Simulation summary

pair of neutral Y and Os atoms in vacuum, head-on approach along the lowest potential curve found, at the stated c.m. energy / scalar-relativistic CCSD(T) (remark: not checked against measurements; lacks spin-orbit coupling, which matters here) / distance of closest approach at 1 eV: 1.734 Å / distance of closest approach at 3 eV: 1.677 Å / distance of closest approach at 10 eV: 1.556 Å / distance of closest approach at 30 eV: 1.390 Å / distance of closest approach at 100 eV: 1.163 Å
an isolated pair of neutral Kr and Tc atoms, lowest electronic state found, head-on collision, by centre-of-mass energy / scalar-relativistic MP2 (remark: not checked against measurements) / distance of closest approach at 3000 eV: 0.4619 Å